Q: What does GGA-PBEsol give for the band of the C-C stretch of CH bonded to two C and Hf (2 modes per cell) at the reacting site after the step Si-H* + HfCp(NMe2)3 → Si-Hf(C5H5)(NMe2)2* + HNMe2 on Si(100)-(2×1), with one H on each dimer atom (1.2 nm² cell) (remark: the product may have lower forms)?
A: The intensity-weighted band center in the harmonic approximation is 1375 cm^-1.

Task: estimate the r2SCAN+rVV10 result for the band of the Si-O stretch of OH bonded to Si (mixed with the motion of the slab's own bonds; the lower in wavenumber of 2 such; one mode per cell) at the reacting site before the step O-H* + Si2Cl6 → O-Si(SiCl3)Cl2* + HCl (SiCl3 = trichlorosilyl) on amorphous SiO₂ surface with 4.1 OH groups per nm² (1.5 nm² cell) (remark: such values missed their lab check in r2SCAN+rVV10; one small patch, and a learned potential made the glass; less sure, as it couples to atoms that were held).
Answer: harmonic normal-mode frequency 924 cm^-1 and harmonic frequency with H replaced by D 907 cm^-1